At the r2SCAN meta-GGA level, Fe substituting for Co (FeCo) in rhombohedral Nb₂Cr₃Co in R3̄m (sublattice concentration 1/4) shows a spin polarisation near the Fermi level of -0.09 % and a largest spin moment on one atom of 2.537 μB.